Calculated properties

| Formula | Symmetry | Case | Theory | Remark | Result |
|---|---|---|---|---|---|
| (101)-oriented Ba₃Sr₄ surface | No. 139 | 9.5 Å film | r2SCAN+D4 | - | surface formation energy 0.39 J/m^2 |
| (001)-oriented Sr₂Bi₃ surface | No. 52 | 9.9 Å film | DFT-r2SCAN | - | avg. NN distance rNN 3.205 Å; slab thickness between the outermost nuclei 8.935 Å; closest atom–atom distance 2.918 Å |
| YCu₂Zn | No. 62 | neutral yttrium on the copper site (9-fold site), 32-atom cell, from the pure elements | r2SCAN+D3(BJ) | - | ΔEf 1.76 eV |
| (100)-oriented Hf₃Zr₂Mn surface | No. 65 | 4.9 Å film | rev-vdW-DF2 | - | work function 3.88 eV |
| Pt₅Ni₃ | No. 123 | - | DFT-PBEsol | - | mean density of states in a window of roughly ±0.4 eV centred on EF 1.468 states/eV per atom; spin polarisation near the Fermi level -30.54 %; modulus of rigidity (Hill average) 98.93 GPa; polycrystalline Young's modulus (Hill) 263.1 GPa; C11 424.3 GPa; C12 167.0 GPa |
| (110)-oriented Mg₄Sc₅Al surface | No. 123 | 7.4 Å film | DFT-r2SCAN | - | mean density of states in a window of roughly ±0.2 eV centred on EF 1.203 states/eV per atom |
| ordered CoGe₀.₆₂₅Si₀.₃₇₅ | No. 146 | neutral silicon on the germanium site (site 3 of 3), 32-atom cell, from the pure elements | DFT (LDA) | doubtful: it includes the strain energy of another functional's geometry | ΔEf -0.71 eV |
| CaMgAl₄ | No. 216 | cadmium substituting for aluminum, 3.12% Cd | DFT-PBEsol | - | mean density of states in a window of roughly ±0.4 eV centred on EF 0.521 states/eV per atom |